Calculated properties

ordered W0.5Mo0.5SeTe (No. 8)
functional: rev-vdW-DF2
length of lattice vector a: 28.07 angstrom
length of lattice vector b: 3.417 angstrom
c-axis lattice parameter: 5.900 angstrom
mass density: 8.315 g cm⁻³
mean nearest-neighbour distance: 2.605 angstrom
lattice parameter β (conventional cell): 102.1 °

Al3PAs2(010) (No. 9), 17.9-Å-thick slab
functional: HSE06@PBE
conduction band minimum below the vacuum level: 4.2 eV

Al6Sb5As (No. 157)
functional: GGA-PBEsol
calculated bandgap: 0.9 eV

rhombohedral BiAlO3(11-20), 10.8-Å-thick slab
functional: GGA-PBEsol
ionization potential: 5.7 eV